Simulation summary

| Formula | Space group | Case | Functional | Remark | Result |
|---|---|---|---|---|---|
| PbMgSe2 | #187 | - | rev-vdW-DF2 | doubtful | DOS within ~0.2 eV of EF 0.243 states/eV per atom |
| WC-type molybdenum monophosphide | - | P = 2.5 GPa | PET-MAD-S 1.6 (machine-learned potential) | - | lowest q = 0 optical phonon frequency ν_opt (minus sign if imaginary) 351.1 cm-1 |